Simulation summary

cubic BN (F-43m) with Ge at 6.25% of the B positions and a dopant density of 5.3 × 10²¹ /cm³, periodically doped with neutral impurities, r2SCAN cell parameters from before doping, excluding SOC | HSE06 on r2SCAN geometries (remark: not checked against measurements; the Fermi level is uncertain) | height of the Fermi level above the conduction band bottom: 1.234 eV
anatase TiO2:Ta (I41/amd) with Ta_Ti on 3.12% of Ti sites, 9.1×10²⁰ cm⁻³, periodically doped with neutral impurities, r2SCAN cell parameters from before doping, excluding SOC | TASK on r2SCAN geometries (remark: not checked against measurements) | height of the Fermi level above the conduction band bottom in the undoped crystal with the same free-electron density and a uniform neutralising background: 0.303 eV